DFT results

| Crystal | Space group | Case | measured | Method | Remark | Result |
|---|---|---|---|---|---|---|
| zinc-blende MgSe | F-43m | +2.25% biaxial strain in the (111) plane | - | r²SCAN | - | energy relative to the unstrained structure 7.447 meV/atom; mean biaxial stress (tension positive) 2.004 GPa |
| Ga<sub>4</sub>AlAs<sub>3</sub>N<sub>2</sub> | C2, no. 5 | 8 GPa | - | HISS | - | theoretical smallest direct gap 2.025 eV |
| RaSrSTe | R3m, no. 160 | - | - | r²SCAN | - | total (electronic + ionic) dielectric constant 12.0 |
| WMo<sub>2</sub>S<sub>5</sub>Te | P3m1, no. 156 | (0001) biaxial strain, ε = +0.5% | - | rVV10 | - | lowest zone-centre optic mode frequency (negative when imaginary) 21.72 cm-1 |
| L10 AuCu | P4/mmm, no. 123 | - | - | HSE06 | without LO-TO splitting | highest Γ-point phonon frequency 187 cm-1 |
| rutile TiO<sub>2</sub> | P4<sub>2</sub>/mnm, no. 136 | - | smallest direct gap = 3.2 eV (rutile) | HSE06 | - | theoretical smallest direct gap 3.440 eV |
| CuAgAl2C2O2Cl8 | P1 | - | - | PET-OMat-S+D3(BJ) (machine-learned potential) | - | cell volume per atom 23.7 Å³ per atom |
| CaLaS<sub>2</sub> | P4/mmm, no. 123 | - | - | PBEsol | - | DOS within ~0.2 eV of E<sub>F</sub> 0.305 states/eV per atom; mean carrier speed at the Fermi energy 7.436 10⁵ m/s; polycrystalline shear modulus in the Voigt-Reuss-Hill approximation 44.16 GPa; Hill-averaged Young's modulus 111.0 GPa; stiffness matrix element C11 133.3 GPa; stiffness matrix element C12 74.99 GPa |
| Na<sub>2</sub>CuAsS<sub>4</sub> | I-42m, no. 121 | - | - | WC | - | heat of formation -0.49 eV atom⁻¹ |
| MnHgCl2 | C2/m | - | - | SevenNet-0 (machine-learned potential) | doubtful: it relaxed to a cell whose proportions differ from the given one's by over 8% | cell volume per atom 31.0 Å³ per atom |
| Sc5Ga3N8 | P4mm | - | - | SG4 | doubtful: the gap is so narrow that the bands may be inverted | direction-averaged hole mass m<sub>h</sub> (harmonic mean) 0.359 m_e |
| ZrZn<sub>2</sub>Ga | I4/mmm, no. 139 | - | - | PET-OMAD-S (machine-learned potential) | - | lowest zone-centre optic mode frequency (negative when imaginary) 18.78 cm-1 |
| AlVO4 | F-43m | - | - | SCAN | - | heat of formation -2.87 eV atom⁻¹ |
| SnGeP<sub>2</sub> | I-42d, no. 122 | - | - | PBEsol | doubtful: the cell is unstable against strain in DFT | stiffness matrix element C11 95.13 GPa; stiffness matrix element C12 49.78 GPa; stiffness matrix element C13 34.02 GPa; stiffness matrix element C33 38.69 GPa; stiffness matrix element C44 19.62 GPa |
| Sc<sub>3</sub>In<sub>2</sub>GaN<sub>6</sub> | P3m1, no. 156 | shear strain of +3.38% between the [1-100] and [0001] directions | - | r²SCAN | - | total (electronic + ionic) dielectric constant 12.6 |
| Hf3N4 | C2/m | -1.5% biaxial strain in the (001) plane | - | vdW-DF2 | - | energy relative to the unstrained structure 7.501 meV/atom; mean biaxial stress (tension positive) -5.786 GPa |
| Zn2C | P-3m1 | - | - | PET-MAD-S 1.6 (machine-learned potential) | - | cell volume per atom 13.0 Å³ per atom |
| Fe2Pt3 | I4/mmm | on the lattice of Fe2Ni3 | - | PBEsol | - | lowest zone-centre optic mode frequency (negative when imaginary) 120.5 cm-1 |
| Sc<sub>3</sub>InN<sub>4</sub> | I4/mmm, no. 139 | 4.5 GPa | - | r²SCAN | - | lowest zone-centre optic mode frequency (negative when imaginary) 179.1 cm-1; average lattice thermal conductivity at 300 K 22.07 W/mK; κ<sub>ph</sub>(300 K) perpendicular to the c axis 23.22 W/mK; c-axis component of the lattice thermal conductivity tensor at 300 K 19.77 W/mK; direction-averaged lattice contribution to the thermal conductivity at 300 K with every element isotopically pure 22.10 W/mK |
| PtPd | I4<sub>1</sub>/amd, no. 141 | - | - | r²SCAN | - | room-temperature resistivity 16.2 μΩ-cm |
| CsKH<sub>2</sub> | R3m, no. 160 | - | - | LDA | - | heat of formation -0.28 eV atom⁻¹ |
| NaAgAlF<sub>6</sub> | C2, no. 5 | - | - | HSE06 | without LO-TO splitting | highest Γ-point phonon frequency 618 cm-1 |
| Cu<sub>2</sub>GaBiO<sub>6</sub> | R3, no. 146 | - | - | PBEsol | without LO-TO splitting | highest Γ-point phonon frequency 514 cm-1 |
| HfSTe | P63mc | - | - | HSEsol | doubtful | theoretical energy band gap 0.27 eV |
| MgCdZnO<sub>3</sub> | P3m1, no. 156 | - | - | PBEsol+D3 | - | cell volume per atom 13.2 Å³ per atom |
| Zn<sub>5</sub>CdTe<sub>6</sub> | P31m, no. 157 | - | - | PBEsol | - | incompressibility 48 GPa |
| Y<sub>5</sub>Sc<sub>3</sub>O<sub>4</sub> | C2, no. 5 | - | - | r²SCAN | - | ρ<sub>calc</sub> 4.813 g cm⁻³; average nearest-neighbor distance 2.290 angstrom; a-axis length 6.540 angstrom; lattice parameter b 10.39 angstrom; cell length c 6.539 angstrom; β (conventional cell) 91.80 deg |
| ZnIn<sub>2</sub>GeN<sub>4</sub> | Pm, no. 6 | - | - | PET-MAD-S 1.6 (machine-learned potential) | - | heat of formation -0.14 eV atom⁻¹ |
| BiSeBr | P2<sub>1</sub>/m, no. 11 | shear strain of +1.12% between the [010] and [100] directions | - | HSE06+D3 | - | lowest zone-centre optic mode frequency (negative when imaginary) 31.36 cm-1 |
| LiAg<sub>2</sub>In<sub>3</sub>O<sub>6</sub> | C2/m, no. 12 | - | - | PBEsol | - | direction-averaged hole mass m<sub>h</sub> (harmonic mean) 1.479 m_e; polycrystalline shear modulus in the Voigt-Reuss-Hill approximation 28.62 GPa; Hill-averaged Young's modulus 79.26 GPa; VRH Poisson's ratio 0.385; longitudinal sound speed in the polycrystalline material 4.891 km/s |
| TeSe<sub>5</sub> | C2, no. 5 | - | - | PBEsol | - | average distance d<sub>avg</sub> from Te to the 2 nearest atoms 2.662 angstrom; average distance d<sub>avg</sub> from Se to the 2 nearest atoms 2.497 angstrom |
| Zn<sub>3</sub>Al<sub>2</sub>S<sub>5</sub>Se | R3, no. 146 | - | - | r²SCAN | - | total (electronic + ionic) dielectric constant 8.1 |